{"formula": "clean a-HfO2 slab", "case": "surface Hf atom (bonded to 5 O, and to O of the adsorbate; 1.9 Å below the adsorbate-free surface's top heavy atom) beside reacted EtOH (split into C2H5O (on Hf) and H (on O)), at a coverage of 0.84/nm²", "xc": "r2SCAN ΔSCF on r2SCAN+rVV10 geometries", "remark": "its lab check passed, but had no case like this; one small patch, and a learned potential made the glass; other products may be lower; less sure for a transition metal in a compound", "Hf 4f7/2 chemical shift referenced to the substrate's own Hf 4f7/2 line [eV]": -0.19, "initial-state term of ΔEB(Hf 4f7/2) relative to the substrate line [eV]": -0.27, "final-state component of the Hf 4f7/2 CLS (referenced to the substrate line) [eV]": 0.08}